* transition state for gas-phase oxidative addition of CH4 to CoH(PF3)3 to give CoH2(CH3)(PF3)3, S = 0 pathway: ωB97X-D3(BJ) C-H distance (breaking bond) 1.68 Å, C-H Mayer bond order (breaking bond) 0.29, Co-C distance (forming bond) 2.06 Å, Co-C Mayer bond order (forming bond) 0.74, Co-H distance (forming bond) 1.45 Å, Co-H Mayer bond order (forming bond) 0.62